Simulation summary

When a Ga atom (in C4H10GaO3; bonded to 2 C, and to 2 O of the surface) of the adsorbed product of the step O-GaEt2* + O3 → O-GaEt(CH2CH2-OOOH)* (earlier: GaEt3 binds at O-H and loses Et as C2H6) on hydroxylated β-Ga2O3(010) surface with 5.8 terminal and 5.8 bridging OH groups per nm² (adsorbate coverage of 0.73 per nm²) is calculated with HSE06 ΔSCF on r2SCAN+rVV10 geometries (remark: its lab check passed, but had no case like this; the product may have lower forms), the ΔBE(Ga 2p3/2) vs. the substrate peak is -0.54 eV. When a niobium-on-silicon substitution (Nb_{Si}) in 4H-SiC (4H polytype, charge 0, spin 1/2, on the quasi-cubic site of Si, about C1 symmetry, nucleus: Si with 4 C at 1.86 to 1.91 Å, 3.03 Å from the atom with the most spin) is calculated with PBEsol on HSE06 geometries (remark: not fully relaxed), the spin-up minus spin-down electron count in the atom's Voronoi cell is 0.019 electrons. We ran LAK ΔSCF on r2SCAN geometries on an In atom (neighbours O at 2.09, 2.18, 2.20, 2.22 and 2.33 Å; H at 1.81 Å; nearest metal Zn at 2.89 Å; 1.81 Å from the defect) at an O vacancy holding one H (charge +1; as H on metal; the missing O was bonded to 2 In and 1 Ga; nearest metals In at 2.0 Å, Ga at 2.0 Å, In at 2.1 Å, Ga at 3.2 Å and Zn at 3.6 Å) in amorphous oxide with a metal composition of In:Ga:Zn = 2:1:2 (remark: not checked against measurements; a learned potential made the glass; includes a lasting rearrangement of the glass; without the cell's charged background, about 0.2 eV higher per unit of positive charge) and found that its core-electron binding energy shift ΔCEBE of In 3d from the In mean in the defect-free film is -0.14 eV. When the reactant complex of the gas-phase ligand exchange Mo(CH2CHCH2)Cp(CO)2 + AlH(CH3)2 → MoHCp(CO)2 + Al(CH2CHCH2)(CH3)2 (singlet) is calculated with ωB97M-V//ωB97X-D3(BJ) (remark: not checked against measurements), the enthalpy relative to the separated reactants at 298 K is -49.1 kJ mol⁻¹.